Calculated properties

Crystal & Symmetry & Case & Functional & Remark & Result \\
\hline
TiWTaN$_3$ & #8 & +0.5% strain applied along the [010] axis & PBE & - & ΔE vs. the undeformed cell 0.368 meV/atom; applied uniaxial stress (σ > 0 for tension) 2.673 GPa \\
delafossite-type copper tantalum nitride & - & (0001) plane strained biaxially by +2.4% & LAK & - & ΔE vs. the undeformed cell 17.64 meV/atom; mean in-plane normal stress in the tension-positive convention 8.962 GPa \\
Lu$_2$Y$_2$La$_2$O$_9$ & #156 & -2.4% strain applied along the [0001] axis & PBE & - & ΔE vs. the undeformed cell 2.881 meV/atom; applied uniaxial stress (σ > 0 for tension) -2.621 GPa \\
Ga$_6$PN$_5$ & #157 & (0001) plane strained biaxially by +1.5% & GFN1-xTB (tight binding) & - & ΔE vs. the undeformed cell 3.828 meV/atom; mean in-plane normal stress in the tension-positive convention 2.742 GPa \\
cubic double perovskite strontium gallium tantalate & - & (110) plane strained biaxially by +3% & PBEsol & - & ΔE vs. the undeformed cell 21.19 meV/atom; mean in-plane normal stress in the tension-positive convention 9.030 GPa \\
ZnCdMg$_2$Se$_4$ & #6 & +2% strain applied along the [100] axis & r2SCAN+D3(BJ) & - & ΔE vs. the undeformed cell 2.254 meV/atom; applied uniaxial stress (σ > 0 for tension) 1.438 GPa \\
wurtzite MgS & P63mc & +0.8% biaxial strain in the (0001) plane & PBE & - & ΔE vs. the undeformed cell 0.721 meV/atom; mean in-plane normal stress in the tension-positive convention 0.721 GPa \\
AuITe2 & Pmma, orthorhombic & sheared by +3% between the [010] and [100] axes & PET-OMAD-S (machine-learned potential) & - & ΔE vs. the undeformed cell 0.766 meV/atom; tangential stress 0.242 GPa \\
Pb$_2$GeS$_3$ & #164 & (0001) plane strained biaxially by +1.2% & SevenNet-l3i5 (machine-learned potential) & - & ΔE vs. the undeformed cell 1.720 meV/atom; mean in-plane normal stress in the tension-positive convention 0.929 GPa \\
Si$_7$C & #38 & under biaxial strain of -3.6% in the (001) plane, other dimensions fixed & Tersoff (force field) & - & ΔE vs. the undeformed cell 38.96 meV/atom; mean in-plane normal stress in the tension-positive convention -10.99 GPa \\
ferrous selenide (FeSe) & - & sheet, -1% in-plane biaxial strain & PET-OMAD-S (machine-learned potential) & - & ΔE vs. the undeformed cell 2.176 meV/atom; mean in-plane 2D stress (positive = tensile) -1.106 N/m \\
W2MoN3 & R3 & +1.6% biaxial strain in the (0001) plane, other dimensions held & PET-MAD-S 1.6 (machine-learned potential) & - & ΔE vs. the undeformed cell 8.616 meV/atom; mean in-plane normal stress in the tension-positive convention 7.248 GPa \\
HgCaOS & #186 & under biaxial strain of +1.6% in the (0001) plane, other dimensions fixed & r2SCAN & - & ΔE vs. the undeformed cell 4.881 meV/atom; mean in-plane normal stress in the tension-positive convention 2.382 GPa \\
BaSrZr2O6 & P4/mmm & +1.2% biaxial strain in the (001) plane & r2SCAN & - & ΔE vs. the undeformed cell 4.385 meV/atom; mean in-plane normal stress in the tension-positive convention 4.212 GPa \\
chalcopyrite copper indium diselenide & - & strained +2.25% in shear between [100] and [001] & PET-OMat-S (machine-learned potential) & - & ΔE vs. the undeformed cell 1.173 meV/atom; tangential stress 0.662 GPa \\
tellurium (Te) & #221 & strained +1.12% in shear between [100] and [001] & PET-OMat-S (machine-learned potential) & - & ΔE vs. the undeformed cell 0.100 meV/atom; tangential stress 0.102 GPa \\
In$_4$PAs$_3$ & #215 & under uniaxial strain of +1.6% in the [111] direction, other dimensions fixed & MS2 & - & ΔE vs. the undeformed cell 2.405 meV/atom; applied uniaxial stress (σ > 0 for tension) 1.770 GPa \\
Ni$_2$MgO$_3$ & #164 & (0001) plane strained biaxially by -2% & PET-OMat-S (machine-learned potential) & - & ΔE vs. the undeformed cell 8.213 meV/atom; mean in-plane normal stress in the tension-positive convention -7.104 GPa \\
Ni$_3$CoSi$_2$ & #11 & (001) plane strained biaxially by +3.6% & PBEsol & doubtful & ΔE vs. the undeformed cell 26.29 meV/atom \\
MoSSe & #186 & (0001) plane strained biaxially by +0.8% & PBE+D3(BJ) & - & ΔE vs. the undeformed cell 1.604 meV/atom; mean in-plane normal stress in the tension-positive convention 1.945 GPa \\
Zr$_3$HfO$_8$ & #38 & +1% strain applied along the [100] axis & PET-OMAD-S (machine-learned potential) & - & ΔE vs. the undeformed cell 0.810 meV/atom; applied uniaxial stress (σ > 0 for tension) 2.380 GPa \\
ScTe$_2$Sb$_3$Se & #160 & (10-10) plane strained biaxially by -3% & PBE & - & ΔE vs. the undeformed cell 10.90 meV/atom; mean in-plane normal stress in the tension-positive convention -1.930 GPa \\
anatase TiO2 & I41/amd & +1.5% biaxial strain in the (001) plane & PBEsol & - & ΔE vs. the undeformed cell 4.468 meV/atom; mean in-plane normal stress in the tension-positive convention 4.359 GPa \\
Ge$_5$SiN$_8$ & #166 & -2.4% strain applied along the [1-100] axis & r2SCAN & - & ΔE vs. the undeformed cell 8.964 meV/atom; applied uniaxial stress (σ > 0 for tension) -12.10 GPa \\
cubic perovskite potassium magnesium hydride & - & (001) plane strained biaxially by +0.75% & SevenNet-l3i5 (machine-learned potential) & - & ΔE vs. the undeformed cell 0.310 meV/atom; mean in-plane normal stress in the tension-positive convention 0.504 GPa \\
paraelectric LN & - & (0001) plane strained biaxially by -4.5% & SevenNet-0 (machine-learned potential) & - & ΔE vs. the undeformed cell 35.96 meV/atom; mean in-plane normal stress in the tension-positive convention -12.24 GPa \\
HfWTi2C4 & C2/m & +3.6% shear strain between [100] and [010] & SevenNet-0 (machine-learned potential) & - & ΔE vs. the undeformed cell 6.533 meV/atom; tangential stress 5.469 GPa \\
W2MoO9 & Cmmm & +2.25% biaxial strain in the (001) plane & PET-OMAD-S (machine-learned potential) & - & ΔE vs. the undeformed cell 20.06 meV/atom; mean in-plane normal stress in the tension-positive convention 9.152 GPa \\
HfN & P63/mmc & +1% biaxial strain in the (0001) plane & PW91 & doubtful: it includes the strain energy of another functional's geometry & ΔE vs. the undeformed cell -3.971 meV/atom \\
fluorite-type CoSi2 & Fm-3m & -2.25% biaxial strain in the (110) plane & GFN1-xTB (tight binding) & - & ΔE vs. the undeformed cell 11.06 meV/atom; mean in-plane normal stress in the tension-positive convention -6.355 GPa \\
In3SSeTe & Cm, monoclinic & (100) biaxial strain, ε = -1% & PET-MAD-S 1.6+D3(BJ) (machine-learned potential) & - & ΔE vs. the undeformed cell 0.890 meV/atom; mean in-plane normal stress in the tension-positive convention -0.486 GPa \\
BiSbSeTe$_2$ & - & sheet, +1% in-plane biaxial strain & PBE & - & ΔE vs. the undeformed cell 1.413 meV/atom; mean in-plane 2D stress (positive = tensile) 0.689 N/m \\